Q: What does r2SCAN give for MgCd2Zn2O5 (I-4m2)?
A: The electron band mass is 0.17 m_0.

Q: What does r2SCAN give for Cd2HgS2Se (Imm2)?
A: The electron band mass is 0.08 m_0.

Task: estimate the WC result for Li3AgCl4 (R3m).
Answer: electron band mass 0.61 m_0

Task: estimate the PBEsol result for AsNO (Cc) (fixed PNO cell).
Answer: electron band mass 0.41 m_0

Q: What does HLE16 give for Li2BaGeO4 (I-42m)?
A: The electron band mass is 0.72 m_0.

Q: What does PBEsol give for Al8PAs3Sb4 (C2) (+0.75% uniaxial strain along [010])?
A: The electron band mass is 0.32 m_0.

Q: What does AM05 give for zinc gallium oxide spinel?
A: The electron band mass is 0.24 m_0.

Q: What does rSCAN give for Sr2AgCuS2F2 (P-4m2)?
A: The electron band mass is 0.36 m_0.